Simulation summary

Task: estimate the PET-OMAD-S (machine-learned potential) result for ordered Rb₀.₅K₀.₅CdP (space group P3̄m1).
Answer: atomic volume 28 A^3/atom

Q: What does PET-OMAD-S (machine-learned potential) give for MgZrCuAg (space group F4̄3m)?
A: The shear modulus (VRH average) is 36.24 GPa, the VRH Young's modulus is 96.90 GPa, the elastic tensor component C11 is 127.8 GPa, the elastic tensor component C12 is 84.66 GPa, the elastic tensor component C44 is 51.31 GPa and the Poisson's ratio (Voigt–Reuss–Hill average) is 0.337.

Q: What does HSE give for ordered PtGeTe₀.₅S₀.₅ (space group P2₁) (at 10 GPa)?
A: The calculated band gap is 0.8 eV.

Q: What does TASK give for NaLaZrO₄ (space group P4/nmm)?
A: The electron effective mass m* is 1.09 m₀.

Task: estimate the r²SCAN result for NaLiCd2I6 (space group Cm).
Answer: electron effective mass m* 0.34 m₀

Q: What does LDA give for TaIrCo (space group P6₃/mmc)?
A: The density of states within about 0.2 eV of the Fermi energy is 0.733 states/eV per atom.

Task: estimate the HISS+SOC result for HfCuSiP (space group P4/nmm).
Answer: calculated band gap 0.0 eV

Q: What does r²SCAN give for La₂Zn₂AsSbO₂ (space group P4mm) ((001) biaxial strain, ε_∥ = +2.4%, ε_⊥ = 0)?
A: The E(ε) − E(0) is 13.23 meV atom⁻¹ and the mean biaxial stress (tension positive) is 4.142 GPa.

Q: What does PET-OMAD-S (machine-learned potential) give for chalcopyrite CuInTe₂ (-1% equibiaxial strain in (110))?
A: The lowest optical phonon frequency at Γ (imaginary shown as negative) is 44.67 cm-1.

Q: What does r²SCAN give for Rh₇Ga (space group Fm3̄m)?
A: The E_f is -0.2 eV/atom.

Task: estimate the rVV10 result for HfSnO (space group P3m1).
Answer: density of states within about 0.2 eV of the Fermi energy 0.295 states/eV per atom and average band velocity magnitude at E_F 7.056 10⁵ m/s

Task: estimate the HSEsol result for Al₃As₂Sb (space group I4̄m2).
Answer: calculated band gap 1.7 eV

Task: estimate the LDA (VWN) result for ordered TiS₀.₅Se₀.₅Te (space group P3m1) (-3.6% equibiaxial strain in (0001)).
Answer: calculated band gap 0.0 eV

Q: What does GGA-PBEsol give for BaIrGe (space group P4/nmm) (-3% equibiaxial strain in (001))?
A: The a-axis length is 4.055 Å, the unit-cell edge length c is 9.884 Å, the ρ_calc is 8.217 g/cm³, the average nearest-neighbor distance ⟨d_NN⟩ is 2.719 Å, the shortest bond length from Ge to its first coordination sphere is 2.448 Å and the maximum first-shell Ge–neighbour separation r_max is 2.448 Å.

Q: What does HSE give for In₃SnPb₂Sb₃ (space group R3)?
A: The E_f is 0.0 eV/atom.

Task: estimate the GGA-PBEsol result for K2BeGeTe4 (space group I-4) (+2% biaxial strain in the (001) plane).
Answer: calculated band gap 0.8 eV